Calculated properties

cubic CeO$_{2}$, rhodium atom occupying a cerium lattice site by DD-RSH-CAM → distance from the Rh atom to its nearest neighbour, O (charge +4) 1.92 Å, displacement of the Rh atom from the lattice site (charge +4) 0.45 Å, distance from the Rh atom to its nearest neighbour, O (charge -1) 1.88 Å, displacement of the Rh atom from the lattice site (charge -1) 1.12 Å, distance from the Rh atom to its nearest neighbour, O (charge -2) 1.97 Å, displacement of the Rh atom from the lattice site (charge -2) 1.16 Å
rhombohedral LaAlO3 [R-3c], Rh on La's site by r²SCAN → distance from the Rh atom to its nearest neighbour, O (charge +2) 1.80 Å, displacement of the Rh atom from the lattice site (charge +2) 0.82 Å, distance from the Rh atom to its nearest neighbour, O (charge 0) 1.93 Å, displacement of the Rh atom from the lattice site (charge 0) 0.94 Å, distance from the Rh atom to its nearest neighbour, O (charge -1) 2.12 Å, displacement of the Rh atom from the lattice site (charge -1) 0.86 Å